crystal & space group & case & functional & remark & result \\
\hline
SnPbSi2O8 & P2/m, monoclinic & - & r2SCAN & - & V/N 10.3 Å³/atom \\
VRu3 & Pm-3m, cubic & - & MACE-MPA-0 (machine-learned potential) & - & V/N 13.8 Å³/atom \\
ZrW3Se7Te & P3m1 & - & r²SCAN+D3(BJ) & - & formation energy per atom -0.68 eV atom⁻¹ \\
NiPb4 & Fmmm, orthorhombic & - & HSE06 & - & calculated bandgap 0.00 eV \\
ZnCu2GeTeSe3 & Cm, monoclinic & - & r2SCAN & - & V/N 23.1 Å³/atom \\
Rh2InSn & P4/mmm, tetragonal & - & r2SCAN & - & ρ × λ parallel to the c axis 7.063 10⁻¹⁶ Ω m² \\
BaZnGa & P4/nmm, tetragonal & - & HISS & doubtful: the average over energy may be far from the value at the Fermi level itself, and can even change the other way & near-Fermi-level density of states (DOS, window half-width ≈ 0.2 eV) 0.493 states/eV per atom \\
InAl2N3 & P-3m1, trigonal & uniaxial strain ∥ [11-20]: -0.8% & optB88-vdW & - & V/N 9.9 Å³/atom \\